DFT results

We ran DD-RSH-CAM on Sb on the Ag site (SbAg) (site 1 of 2) in Ag3PSe4 (space group #31) (1/12 substitution) and found that its calculated maximum gap around the Fermi energy is 1.736 eV and its calculated HOMO-LUMO energy gap ΔE_HL is 1.736 eV.